Crystal & Symmetry & Functional & Result \\
\hline
CaLa$_2$Al & P4/mmm & DFT (r2SCAN) & electronic density of states at the Fermi level N(E$_F$) 0.94 per eV per atom \\
HgInIBr$_4$ & C2/m & r2SCAN+rVV10 & 5d-projected electron count per Hg site in the occupied bands 10; DOS-weighted average of E − E$_{VBM}$ over occupied Hg 5d states -5.87 eV; 5s-projected electron count per In site in the occupied bands 0.9; DOS-weighted average of E − E$_{VBM}$ over occupied In 5s states -6.02 eV; 5p-projected electron count per In site in the occupied bands 1.4; 5p-projected electron count per I site in the occupied bands 5.3 \\
K$_2$AgAuCl$_6$ & C2/m & r2SCAN+rVV10 & conduction-band effective mass 0.45 m0 \\
Na3Eu3Bi2Sb & P-62m & r2SCAN+rVV10 & ΔH$_f$ -0.90 eV/atom \\